A (012) slab of orthorhombic Zr$_2$CoNiGeSb (space group I2$_1$2$_1$2$_1$, #24) (spin-unpolarized) was studied in r²SCAN, where its γ$_{surf}$ equals 1.99 J m⁻².
cubic LiPdAg$_6$ (space group Fm$\bar{3}$m, #225) (spin-orbit: if heavy) was studied in phonons alone in r²SCAN, at 300 K, where its phonon-limited electrical resistivity at 300 K (r2SCAN, including any spin-orbit correction) equals 3.75 micro-ohm cm and its electron MFP at 300 K (r²SCAN, incl. SOC correction if any) equals 41.8 nm.
ZnMo3Se4 (space group P1) was studied in r²SCANh, where its magnetization M equals 0.00 μ_B/atom.
Within r²SCAN+U, Nb3V5O20 (space group P1) is found to have an ε$_{inf}$ of 4.96, a lowest optical phonon frequency of 46 cm^-1, a maximum zone-center phonon frequency with LO-TO splitting of 1044 cm^-1, a maximum refractive index n over all polarization directions of 2.28 and a largest principal Born effective charge of V of 9.80 e.
double perovskite Ca$_2$AlTaO$_6$ was studied in HSE06, where its theoretical band gap equals 5.88 eV.
Within r²SCAN, HfW6O12 (space group R-3) is found to have a V/N of 12.4 A^3/atom.
Within phonons alone in PBEsol, at 300 K, PdAs2 (space group Pnnm) is found to have an electronic mean free path ℓ at T = 300 K of 15.0 nm.
Within r²SCAN, a (11$\bar{2}$0) slab of hexagonal Hf$_3$Ta$_2$Si$_3$B (space group P6$_3$/mcm, #193) is found to have a γ$_{surf}$ of 2.43 J m⁻².
Within r²SCAN+rVV10, a (100) slab of monoclinic BiInS (space group C2/m, #12) is found to have a γ$_{surf}$ of 0.18 J m⁻².
Within Boltzmann equation in r²SCAN, with As's mass set to 12, BC2As (space group I-42d) (temperature: 300, grain: 20, mass of: As, mass: 12.0) is found to have a mean LTC at 300 K and 20 nm grain size from BTE calculations with the r2SCAN meta-GGA after changing one element's atomic mass of 37.52 W/(m·K).
Within r²SCAN+rVV10, tetragonal YSc$_2$Au$_3$Sb$_4$ (space group I$\bar{4}$2d, #122) is found to have a magnetization M of 0.00 μ_B/atom.
tetragonal Zn$_2$GaPN$_4$ (space group I$\bar{4}$2m, #121) was studied in HSE06, where its minimum direct CB1–CB2 splitting near the CBM (HSE06, up to 5 eV) equals 1.26 eV.